cesium lead bromide (space group I4/mcm) (+1.6% biaxial strain in the (110) plane) was studied in GGA-PBEsol, where its theoretical minimum direct energy gap equals 1.682 eV.
ZrTiGe₂O₈ (space group Immm) was studied in B1WC, where its theoretical minimum direct energy gap equals 2.842 eV.
Pb₂AlTaO₆ (space group Fm3̄m) (at 4.5 GPa) was studied in HSE, where its theoretical minimum direct energy gap equals 3.758 eV.
BaCaSn₃O₈ (space group Cm) was studied in HSE, where its theoretical minimum direct energy gap equals 4.338 eV.